When N on O's site next to a vacancy of O in monoclinic HfO2 (space group P21/c) (charge 0, spin 1/2, on the O site with 4 Hf at a mean 2.20 Å and the O site with 3 Hf at a mean 2.08 Å, about C1 symmetry, nucleus: Hf with 6 O at 2.06 to 2.25 Å and 1 N at 2.19 Å, 6.16 Å from the atom with the most spin) is calculated with r²SCAN on HSE06 geometries, the net spin on the atom (in its Voronoi cell) is 0.009 electrons. When ZrO2:Tb (Pca2₁, 6.25% cation-site substitution, 1.56% of O sites vacant for charge balance) (zero external stress, random alloy modelled by one Zr30Tb2O63 SQS) is calculated with DFT (LDA) (remark: not checked against measurements), the Hill bulk modulus is 224 GPa and the Hill shear modulus is 97 GPa.